Computed values

According to optB88-vdW//rev-vdW-DF2, Al(CH3CH(CH2)CH3)F adsorbed on Al-terminated D023-ZrAl3(110) (remark: the same calculation in rev-vdW-DF2 missed its lab check) has a formation energy (against Al(s), CH4(g), HF(g) and H2(g)) of -0.36 eV.
At the CCSD(T)//ωB97X-D3(BJ) level, the gas-phase dissociation MoOCl(OiPr) → MoOCl + OiPr (remark: not checked against measurements; some of this molecule's thresholds have a large triples correction) shows a bond dissociation energy at 0 K of 4.29 eV.
According to DFT (r2SCAN), NiAl (space group Pm3̄m) (under [221] uniaxial tensile stress) has a transverse strain (along [1-10], at 1% tensile strain) of 0.1 %, a transverse strain (along [1-10], at 2.5% tensile strain) of 0.1 %, a transverse strain (along [1-10], at 5% tensile strain) of 0.2 % and a transverse strain (along [1-10], at 7.5% tensile strain) of 0.2 %.
According to PBEsol ΔSCF on r2SCAN+rVV10 geometries, a C atom (in C5H4; bonded to H and 2 C, and to Ir of the surface; C-C 1.48 to 1.49 Å, C-surface Ir 2.08 Å; one of 2 alike) of the adsorbed product of the step C5H5* → C5H4* + H* (earlier: Cp is adsorbed alone) on clean Ir(111) surface (θ = 0.98 nm⁻²) (remark: its lab check passed, but had no case like this; the product may have lower forms) has a core-level C 1s binding energy (from the Fermi level, calibrated to one measured line) of 283.99 eV.
At the rev-vdW-DF2 level, the saddle point for H diffusing into stepped Rh(211) (H areal density 1.4 × 10¹⁴ cm⁻², lowest-energy subsurface site no deeper than 2.15 Å ↔ lowest-energy site at 2.15–4.3 Å depth) shows a vibrational frequency of H in the fixed host (lower of two modes across the path) of 1535 cm⁻¹ and a vibrational frequency of H in the fixed host (higher of two modes across the path) of 1648 cm⁻¹.
At the ωB97X-D3(BJ) level, gaseous TeH(OtBu)⁻ (doublet, anion of: (tert-butoxo)hydridotellurium) shows a Te-H distance (center to ligand) of 1.654 Å, a Te-O distance of 2.467 Å and a H-Te-O angle of 81 degrees.
According to harmonic transition-state theory on rev-vdW-DF2, the reaction ScBr3* → ScBr2* + Br* on Sc/Si-terminated ScSi(010) (axes c < a < b) (remark: this method missed its lab check on barriers) has a log10 of the forward rate constant in s⁻¹ (200 °C) of 5.4, a log10 of the forward rate constant in s⁻¹ (300 °C) of 6.7, a log10 of the forward rate constant in s⁻¹ (400 °C) of 7.6, a log10 of the backward rate constant in s⁻¹ (300 °C, per site at unit coverages) of 11.0 and a log10 of the reaction probability per collision from the gas (300 °C) of 0.0.
At the DFT (r2SCAN) level, planar-constrained hexagonal h-AlN with 12.5% of the cations replaced by Ca and 12.5% by Sn (relaxed lattice parameters and positions (zero stress), one Al₃₆Ca₆Sn₆N₄₈ SQS, no configurational averaging) (remark: the same calculation in HSE06 missed its lab check) shows a calculated band gap (counting any defect levels) of 1.6 eV.
At the transition-state theory on ωB97M-V//r2SCAN+rVV10 level, the ligand transfer F* + SiCl3(CH3) → Cl* + SiFCl2(CH3), which hands Cl to a top Sc atom (originally bonded to 5 F) on fivefold site of ScF₃(100) (1.62 nm² surface cell) (remark: r2SCAN+rVV10 missed its lab check on barriers; the barrier may be largely the molecule's release from another site) shows a log10 of the rate of crossing the barrier in s⁻¹ (from the gas at 1 Torr, per free site, 350 °C) of 4.0, a log10 of the rate constant of crossing the barrier in s⁻¹ (from the adsorbed state, 150 °C) of 8.8, a log10 of the rate constant of crossing the barrier in s⁻¹ (from the adsorbed state, 250 °C) of 9.4 and a log10 of the rate constant of crossing the barrier in s⁻¹ (from the adsorbed state, 350 °C) of 9.8.
According to DFT (PBEsol), Co substituting for Sc at the coincidence interface of Al3Sc(111) with N-terminated WC-type TaN(0001) (one solute atom per 0.87 nm², matched at 1:4 surface cells, rotated by 0°, TaN strained by -1.6% and -1.6%) (remark: not checked against measurements; an idealized interface, with no sites tried inside the TaN; the solute relaxes over 1 Å off that site) has a segregation energy from a substitutional site in bulk Al3Sc (negative if bound) (most stable site) of -0.62 eV.
According to PBE0-D3(BJ)/SMD//B3LYP-D4, Si–Si bond breaking by HF attack on Si(SiH₃)(OH)₂-SiH₃ in water (cluster model for Si) (with 6 extra explicit water molecules and 1 M etchant, via an associative route other than the lowest route identified) (remark: this method missed its lab check) has a Gibbs energy barrier at 25 °C (largest rise from the reactants or any minimum reached first) of 71.2 kJ/mol.
According to HSE06+D3(BJ)//r2SCAN+rVV10, Re_2 on clean rutile TiO₂(110) (unreacted on the surface) (remark: the same calculation in r2SCAN+rVV10 missed its lab check; the heaped form may be barely stable, or a saddle; depends on the slab's thickness) has an energy of the heaped or upright form less the flat-lying form of 1.28 eV.
At the r2SCAN+rVV10 level, the band of the bend of CH bonded to two C and Hf (mixed with the C-C stretch of CH bonded to two C and Hf; the 3rd highest in wavenumber of 7 such; 3 modes per cell) at the reacting site after the step O-H* + Hf(MeCp)2Me(OMe) → O-Hf(MeCp)Me(OMe)* + MeCpH on (101)-oriented alpha-cristobalite SiO₂ with 4.9 Q3 Si-OH surface sites per nm² (cell area 1.6 nm²) (remark: such values missed their lab check in r2SCAN+rVV10; the product may have lower forms) shows a harmonic wavenumber (intensity-weighted mean) of 1074 cm-1.
At the PBEsol ΔSCF on r2SCAN+rVV10 geometries level, an O atom (in C5HF6O2; bonded to C, and to Ga of the surface; O-C 1.32 Å, O-surface Ga 1.87 Å) of reacted hexafluoroacetylacetone (enol) (split into C5HF6O2 (on Ga and N) and H (on N)) on bare, unpassivated (101̄0) GaN (θ = 1.01 nm⁻²) (remark: not checked against measurements; other products may be lower) shows a core-level O 1s binding-energy shift (relative to O bonded to C in gaseous Hhfac) of -2.10 eV.
At the r2SCAN+rVV10 level, a slab model of the orthorhombic Pca21 Hf₀.₅Zr₀.₅O₂ (011) surface (free-standing, 8 cation layers) (P along c, Hf/Zr alternating planes, ε_biax = -3%, +P face covered by 1 OH⁻ and −P face by 1 H⁺ per 35 Å² cell) (remark: not checked against measurements; it may have no barrier to the lower form; only metastable) shows a change from the bulk in the spacing between cation layers 7 and 8 (counted from the polarization's positive face) of -12.5 %.
At the DFT (r2SCAN) level, a Zn atom (bonded to 4 O; 3.22 Å from the defect) at interstitial H (charge -1; as H on metal; nearest metals Zn at 1.7 Å, Ga at 1.8 Å, Zn at 2.2 Å, Zn at 3.0 Å and Zn at 3.1 Å) in amorphous Ga-Zn oxide (Ga:Zn = 1:5) (remark: such values missed their lab check; a learned potential made the glass; usually not the lowest form at this charge) shows a quadrupole coupling C_Q of ⁶⁷Zn of -22.5 MHz and a field-gradient asymmetry η of 0.73.